TaVN2 [P-6m2], (11-20) facet, d_slab = 8.6 Å by DFT-PBE -> density of electronic states g(E) within roughly 0.2 eV on either side of the Fermi level 0.654 states/eV per atom
CrAu4 [I4/m], (110) surface, 13.9 Å film by DFT (LDA) -> density of electronic states g(E) within roughly 0.2 eV on either side of the Fermi level 0.539 states/eV per atom, spin polarization near the Fermi level 36.41 %, largest single-site spin moment (m_max) 3.493 μ_B
CdAl5 [P2/m], (001) facet, d_slab = 7.2 Å by DFT (LDA) -> density of electronic states g(E) within roughly 0.2 eV on either side of the Fermi level 0.464 states/eV per atom
B32 LiZn, (111) facet, d_slab = 10.7 Å by revPBE (remark: doubtful: the k-mesh, or the interpolation on it, may be too coarse) -> density of electronic states g(E) within roughly 0.2 eV on either side of the Fermi level 0.371 states/eV per atom
TiMoAl4 [C2/m], (001) facet, d_slab = 12.1 Å by DFT-r2SCAN -> density of electronic states g(E) within roughly 0.2 eV on either side of the Fermi level 0.373 states/eV per atom
Ti2MoAl [Fm-3m], (110) facet, d_slab = 8.9 Å by DFT-PBEsol -> density of electronic states g(E) within roughly 0.2 eV on either side of the Fermi level 1.022 states/eV per atom
ReCoSi2 [P2_1] by DFT (LDA) -> density of electronic states g(E) within roughly 0.2 eV on either side of the Fermi level 0.419 states/eV per atom
Na3In [I4/mmm], (100) facet, d_slab = 9.7 Å by DFT-PBEsol (remark: doubtful) -> density of electronic states g(E) within roughly 0.2 eV on either side of the Fermi level 0.570 states/eV per atom
Pt, (001) facet, d_slab = 13.9 Å by WC -> density of electronic states g(E) within roughly 0.2 eV on either side of the Fermi level 1.973 states/eV per atom
Pt3Au [Pm-3m], (111) facet, d_slab = 4.6 Å by DFT-PBEsol (remark: doubtful) -> density of electronic states g(E) within roughly 0.2 eV on either side of the Fermi level 1.531 states/eV per atom
hcp Ti by DFT-PBEsol -> density of electronic states g(E) within roughly 0.2 eV on either side of the Fermi level 1.058 states/eV per atom
CoFe [Pm-3m], (110) facet, d_slab = 5.9 Å by DFT-PBEsol -> density of electronic states g(E) within roughly 0.2 eV on either side of the Fermi level 0.767 states/eV per atom, spin polarization near the Fermi level -53.05 %, largest single-site spin moment (m_max) 2.801 μ_B
ordered W0.5Mo0.5GeSi [C2/m], (100) facet, d_slab = 4.0 Å by optB86b-vdW -> density of electronic states g(E) within roughly 0.2 eV on either side of the Fermi level 1.041 states/eV per atom
hcp Au [P63/mmc], (0001) surface, 12.0 Å film by rSCAN -> density of electronic states g(E) within roughly 0.2 eV on either side of the Fermi level 0.298 states/eV per atom
ordered TiSi0.5Ge0.5 [C2/m] by DFT-PBE -> density of electronic states g(E) within roughly 0.2 eV on either side of the Fermi level 0.506 states/eV per atom, mean Fermi speed 3.548 10⁵ m/s
ordered Hf0.5Ti0.5Si2 [P2/c], (001) facet, d_slab = 9.0 Å by DFT-PBEsol -> density of electronic states g(E) within roughly 0.2 eV on either side of the Fermi level 0.481 states/eV per atom